Calculated properties

When monoclinic (P21/c) ZrO2 with La on 6.25% of the cation sites and compensating vacancies on 1.56% of the O sites (clamped to the polar phase's (001) plane at 0% biaxial strain, in its own lowest orientation, one quasi-random Zr30La2O63 cell) is calculated with PBEsol (remark: not checked against measurements), the energy relative to the polar orthorhombic Pca2_1 film is -22.1 meV per formula unit.

We ran r2SCAN+rVV10 on vacancy-compensated Lu-doped ZrO₂ (monoclinic, P21/c) with 6.25% Lu on cation sites and 1.56% vacancies on O sites (epitaxially strained to the (111) plane of the polar phase at +2% biaxial strain, in its own lowest-energy orientation, single Zr₃₀Lu₂O₆₃ SQS) (remark: not checked against measurements) and found that its energy relative to the polar orthorhombic Pca2_1 film is -7.9 meV per formula unit.

When P42/nmc tetragonal Hf₀.₅Zr₀.₅O₂, Ga on 12.5% of cation sites, compensating O vacancies on 3.12% of O sites (epitaxially strained to the (001) plane of the polar phase at -2% biaxial strain, in its own lowest-energy orientation, single Hf₁₄Zr₁₄Ga₄O₆₂ SQS) is calculated with r2SCAN (remark: the same calculation in r2SCAN+rVV10 missed its lab check; the tetragonal cell is distorted, and is tetragonal only on average), the energy relative to the polar orthorhombic Pca2_1 film is -36.6 meV per formula unit.